{"compound": "InAgPdSr", "space_group": "R3m, No. 160", "method": "r2SCAN meta-GGA", "real part of the dielectric function at 633 nm": -7.1, "optical dielectric constant (imaginary part, 633 nm)": 3.6}
{"compound": "IrSmSb", "space_group": "Pnma, No. 62", "method": "r2SCAN meta-GGA", "real part of the dielectric function at 633 nm": 2.6, "optical dielectric constant (imaginary part, 633 nm)": 13}
{"compound": "Mn2VTi", "space_group": "Fm-3m, No. 225", "method": "r2SCAN meta-GGA", "real part of the dielectric function at 633 nm": 2.1, "optical dielectric constant (imaginary part, 633 nm)": 20}
{"compound": "CoMgGe2", "space_group": "Cmcm, No. 63", "method": "r2SCAN meta-GGA", "real part of the dielectric function at 633 nm": 6.6, "optical dielectric constant (imaginary part, 633 nm)": 25}